{"formula": "amorphous SiO2 with 4.1 OH per nm²", "case": "reaction O-H* + Cu(hfac)2 → O-Cu(hfac)* + Hhfac (Cu(hfac)2 = bis(hexafluoroacetylacetonato)copper) at a full inhibitor layer of (dimethylamino)trimethylsilane (bound by SiMe3(NMe2) + H* → SiC3H9* + C2H7N; 2.8 per nm²), 1.45 nm² cell", "xc": "r²SCAN+rVV10", "remark": "not checked against measurements; crowded by its periodic images; one patch of a glass that a learned potential made; the slab has a lower form", "activation barrier (from the adsorbed state) [eV]": 2.17}
{"formula": "bare W(110) slab", "case": "reaction [C5H14NSi]* + HfI4 → I* + [C5H14NSi]HfI3* at a full inhibitor layer of (dimethylamino)trimethylsilane (bound by SiMe3(NMe2) → SiC5H14N* + ½ H2; 2.0 per nm²), 1.48 nm² cell, gas at 10 Pa", "xc": "transition-state theory on optB88-vdW//r²SCAN+rVV10", "remark": "not checked against measurements; the top may be a constrained point on the way into the layer; with estimated vibrations", "log10 of the rate constant of the reaction from the adsorbed state in s⁻¹ (250 °C)": -0.3}